{"formula": "near-interface oxygen interstitial in Al2O3/4H-SiC(0001)", "case": "0.4 Å into the amorphous Al2O3 from interface 2, the C face, (000-1), of 4H-SiC against Al2O3, bonded to 1 C + 2 Si at charge +2, bonded to 1 Al + 1 C at charge -2", "xc": "TASK", "remark": "one site in one model; a metastable level in HSE06; its depth differs with its charge; the same calculation in HSE06 missed its lab check", "thermodynamic charge-state transition energy (+2/+1) measured from the valence band top of 4H-SiC [eV]": 0.31}
{"formula": "interstitial O near the interface of SiO2 on the polar faces of 4H-SiC", "case": "4.6 Å into the 4H-SiC from interface 1, the Si face, (0001), of 4H-SiC against SiO2, bonded to 1 C + 1 Si at charge 0, bonded to 3 Si at charge -2", "xc": "TASK", "remark": "one site in one model; one charge is only metastable; a charge may be bound only by the small cell; the same calculation in HSE06 missed its lab check", "thermodynamic charge-state transition energy (0/-1) measured from the valence band top of 4H-SiC [eV]": 3.30}